First-principles data

We ran r²SCAN+rVV10 on the reaction Al-O + H2 → Al-H + H-O of one molecule with one Al-O bond in amorphous-phase HfAl₂O₅ (Al–O bond length 1.79 Å (typical), attacked Al with 4 O neighbours, leaving O with 1 Al and 2 Hf neighbours at 120° and 128° to the bond, molecule absent) (remark: a learned potential made the glass) and found that its net Bader charge of the aluminum atom under attack is 2.49 e and its Bader charge on the leaving O atom is -1.43 e. We ran r²SCAN+rVV10 on the reaction Al-N + H2 → Al-H + H-N of one molecule with one Al-N bond in amorphous Al3O3N (at one 2.04 Å bond picked for a low transition state, with the attacked Al bonded to 1 O and 3 N, and the leaving N to 4 Al at angles of 107°, 110° and 112° to the bond, with the molecule beside it, before it reacts) (remark: a learned potential made the glass) and found that its net Bader charge of the aluminum atom under attack is 2.42 e, its Bader charge on the leaving N atom is -2.36 e, its Bader charge of the molecule's attacking hydrogen is -0.02 e and its QTAIM charge of the transferred H atom is -0.03 e.